- Ce3MgIr8 in R3m: r2SCAN meta-GGA elongation of the equilibrium shape 1.03, flatness of the equilibrium shape 1, share of the equilibrium shape on its main form of face 20.5 %, mean surface energy of the equilibrium shape 1.90 J/m², formation energy of a 5 nm particle -0.440 eV per atom, sphericity of the equilibrium shape 0.98
- YAu in Cmcm: r2SCAN meta-GGA elongation of the equilibrium shape 1.06, flatness of the equilibrium shape 1.106, share of the equilibrium shape on its main form of face 45 %, mean surface energy of the equilibrium shape 1.12 J/m², formation energy of a 5 nm particle -0.743 eV per atom, sphericity of the equilibrium shape 0.93
- Ga3AlO6 in R-3: r2SCAN meta-GGA elongation of the equilibrium shape 1, flatness of the equilibrium shape 1.39, mean surface energy of the equilibrium shape 1.48 J/m², formation energy of a 5 nm particle -2.256 eV per atom
- La4ScTe5 in R-3m: r2SCAN+rVV10 elongation of the equilibrium shape 1.03, flatness of the equilibrium shape 1, share of the equilibrium shape on its main form of face 94 %, mean surface energy of the equilibrium shape 0.61 J/m², formation energy of a 5 nm particle -1.539 eV per atom, sphericity of the equilibrium shape 0.82
- ScAuGe in P63mc: r2SCAN meta-GGA elongation of the equilibrium shape 1, flatness of the equilibrium shape 1.15, share of the equilibrium shape on its main form of face 35 %, mean surface energy of the equilibrium shape 1.331 J/m², formation energy of a 5 nm particle -0.595 eV per atom, sphericity of the equilibrium shape 0.97
- chalcopyrite CuInS2: r2SCAN+rVV10 elongation of the equilibrium shape 1.19, flatness of the equilibrium shape 1, share of the equilibrium shape on its main form of face 40 %, mean surface energy of the equilibrium shape 0.69 J/m², formation energy of a 5 nm particle -0.517 eV per atom, sphericity of the equilibrium shape 0.93
- Ni2BiTe in P-6m2: r2SCAN+rVV10 (remark: with most of the surface rearranged) elongation of the equilibrium shape 1, flatness of the equilibrium shape 1.364, mean surface energy of the equilibrium shape 0.76 J/m², formation energy of a 5 nm particle 0.004 eV per atom, sphericity of the equilibrium shape 0.95
- YNi2Ga5 in Immm: r2SCAN meta-GGA elongation of the equilibrium shape 1.04, flatness of the equilibrium shape 1.05, share of the equilibrium shape on its main form of face 36 %, mean surface energy of the equilibrium shape 1.178 J/m², formation energy of a 5 nm particle -0.356 eV per atom, sphericity of the equilibrium shape 0.93
- Rb2O2 in Immm: r2SCAN meta-GGA elongation of the equilibrium shape 1.818, flatness of the equilibrium shape 1.06, share of the equilibrium shape on its main form of face 74 %, mean surface energy of the equilibrium shape 0.21 J/m², formation energy of a 5 nm particle -1.082 eV per atom, sphericity of the equilibrium shape 0.80
- Sc6Se2S3 in C2/m: r2SCAN meta-GGA elongation of the equilibrium shape 1.01, flatness of the equilibrium shape 1.006, share of the equilibrium shape on its main form of face 67 %, mean surface energy of the equilibrium shape 0.63 J/m², formation energy of a 5 nm particle -1.683 eV per atom, sphericity of the equilibrium shape 0.81
- Zn2WO4 in C2/c: r2SCAN+U+rVV10 elongation of the equilibrium shape 1.8, flatness of the equilibrium shape 1.3, share of the equilibrium shape on its main form of face 37 %, mean surface energy of the equilibrium shape 0.64 J/m², formation energy of a 5 nm particle -1.628 eV per atom, sphericity of the equilibrium shape 0.859
- Zr6CO2 in P-31m: r2SCAN+rVV10 elongation of the equilibrium shape 1.02, flatness of the equilibrium shape 1, share of the equilibrium shape on its main form of face 27 %, mean surface energy of the equilibrium shape 1.95 J/m², formation energy of a 5 nm particle -1.308 eV per atom, sphericity of the equilibrium shape 0.96
- Mg14GaAl in P-6m2: r2SCAN meta-GGA elongation of the equilibrium shape 1, flatness of the equilibrium shape 1.11, mean surface energy of the equilibrium shape 0.67 J/m², formation energy of a 5 nm particle 0.112 eV per atom, sphericity of the equilibrium shape 0.93, share of the equilibrium shape on {0001} 22.7 %
- ScPdIn2 in I4/mmm: r2SCAN meta-GGA elongation of the equilibrium shape 1, flatness of the equilibrium shape 1.123, mean surface energy of the equilibrium shape 1.00 J/m², formation energy of a 5 nm particle -0.459 eV per atom, sphericity of the equilibrium shape 0.95
- AuGeTe in Pmn21: r2SCAN+rVV10 elongation of the equilibrium shape 1.15, flatness of the equilibrium shape 2.967, share of the equilibrium shape on its main form of face 57 %, mean surface energy of the equilibrium shape 0.40 J/m², formation energy of a 5 nm particle 0.084 eV per atom, sphericity of the equilibrium shape 0.76
- Sc5As4Te in Immm: r2SCAN meta-GGA elongation of the equilibrium shape 1.11, flatness of the equilibrium shape 1.024, share of the equilibrium shape on its main form of face 53 %, mean surface energy of the equilibrium shape 0.64 J/m², formation energy of a 5 nm particle -1.428 eV per atom, sphericity of the equilibrium shape 0.83
- tausonite (SrTiO3): r2SCAN meta-GGA elongation of the equilibrium shape 1, flatness of the equilibrium shape 1, share of the equilibrium shape on its main form of face 45 %, mean surface energy of the equilibrium shape 1.244 J/m², formation energy of a 5 nm particle -3.340 eV per atom, sphericity of the equilibrium shape 0.98
- Sr2CeMnO6 in P21/c: r2SCAN meta-GGA elongation of the equilibrium shape 1.01, flatness of the equilibrium shape 1.01, share of the equilibrium shape on its main form of face 23 %, mean surface energy of the equilibrium shape 1.07 J/m², formation energy of a 5 nm particle -2.893 eV per atom, sphericity of the equilibrium shape 0.94
- Ag2BeSnSe4 in I-42m: r2SCAN+rVV10 elongation of the equilibrium shape 1, flatness of the equilibrium shape 1.03, share of the equilibrium shape on its main form of face 31 %, mean surface energy of the equilibrium shape 0.51 J/m², formation energy of a 5 nm particle -0.301 eV per atom, sphericity of the equilibrium shape 0.97
- Bi13O20 in I23: r2SCAN+rVV10 (remark: with most of the surface rearranged) elongation of the equilibrium shape 1, flatness of the equilibrium shape 1, mean surface energy of the equilibrium shape 0.63 J/m², formation energy of a 5 nm particle -1.227 eV per atom, sphericity of the equilibrium shape 0.96
- Sc2TiRh5B2 in P4/mbm: r2SCAN meta-GGA elongation of the equilibrium shape 1, flatness of the equilibrium shape 1.11, share of the equilibrium shape on its main form of face 38 %, mean surface energy of the equilibrium shape 2.28 J/m², formation energy of a 5 nm particle -0.701 eV per atom, sphericity of the equilibrium shape 0.96
- Mg5Al7O16 in P2/m: r2SCAN meta-GGA elongation of the equilibrium shape 1, flatness of the equilibrium shape 1.04, mean surface energy of the equilibrium shape 1.38 J/m², formation energy of a 5 nm particle -2.997 eV per atom, sphericity of the equilibrium shape 0.88
- Sr2CuInO3S in P4/nmm: r2SCAN meta-GGA elongation of the equilibrium shape 1.11, flatness of the equilibrium shape 1, share of the equilibrium shape on its main form of face 76 %, mean surface energy of the equilibrium shape 0.75 J/m², formation energy of a 5 nm particle -1.949 eV per atom, sphericity of the equilibrium shape 0.90
- Ti2Si in I4/mcm: r2SCAN meta-GGA elongation of the equilibrium shape 1, flatness of the equilibrium shape 1.07, mean surface energy of the equilibrium shape 2.314 J/m², formation energy of a 5 nm particle -0.434 eV per atom, sphericity of the equilibrium shape 0.96